Computed values

ordered Ga0.75Al0.25N in No. 121, (001) biaxial strain, ε = -1.2% by HSE → calculated band gap 3.68 eV [experiment: Ga0.75Al0.25N (alloy): optical gap = 4.2 eV (film, nanostructure, 10 K, approximate absorption edge, waveguide layer in GaN quantum dot heterostructure, photoluminescence excitation)]
Ga2Ni2Ge in No. 164 by GGA-PBEsol → bulk modulus 137 GPa
ordered Sn0.125Si0.375Ge0.5 in No. 156 by rMS-RPBEl → density of states within about 0.2 eV of the Fermi level 0.079 states/eV per atom
BiZr2Sc2Sb in No. 107 by r²SCAN → density 7.058 g/cm³, mean distance to the nearest neighbour 2.974 Å, lattice constant a 4.202 Å, lattice constant c 16.07 Å, mean distance from the Zr site to its 12 nearest neighbours 3.186 Å
Bi2InTlS4 in No. 166, SL with (m, n) = (1, 1) by HSE → electron effective mass 0.17 m_e
Ba2SeH2 in I4/mmm by LDA → volume 22.6 Å³/atom
Cu2SrSiS3Se in No. 1, (001) biaxial strain, ε = +0.8% by r²SCAN → lowest optical phonon at the zone centre (negative if imaginary) 47.53 cm⁻¹, mean electronic relative permittivity 5.960, long-wavelength refractive index (mean over directions) 2.441
Pd2ZrMg in No. 139 by r²SCAN → density of states within about 0.4 eV of the Fermi level 0.615 states/eV per atom